Simulation summary

Hf3Ru3GeAs2 [P-62m] | DFT-r2SCAN | field gradient Vzz (As): -2.96 ×10²¹ V/m² | field gradient's asymmetry (As): 0.00 | quadrupole coupling size (As): 22.3 MHz | highest NQR line (As): 11.1 MHz
Au1 Sn1 Sr1 Zn2 [I4mm] | DFT-r2SCAN | field gradient Vzz (Sr): 3.31 ×10²¹ V/m² | field gradient's asymmetry (Sr): 0.00 | quadrupole coupling size (Sr): 24.4 MHz | highest NQR line (Sr): 4.06 MHz | field gradient Vzz (Zn): -0.79 ×10²¹ V/m² | field gradient's asymmetry (Zn): 0.72
Ag4 Ga4 Mg5 [I4/m] | DFT-r2SCAN | field gradient Vzz (Ag): -1.94 ×10²¹ V/m² | field gradient's asymmetry (Ag): 0.17 | field gradient Vzz (Ga): 3.45 ×10²¹ V/m² | field gradient's asymmetry (Ga): 0.29 | quadrupole coupling size (Ga): 14.3 MHz | highest NQR line (Ga): 7.23 MHz
K2 O15 Si6 Ti1 [P-1] | DFT-r2SCAN | field gradient Vzz (K): -1.06 ×10²¹ V/m² | field gradient's asymmetry (K): 0.99 | quadrupole coupling size (K): 1.55 MHz | highest NQR line (K): 0.891 MHz | field gradient Vzz (Ti): 2.05 ×10²¹ V/m² | field gradient's asymmetry (Ti): 0.44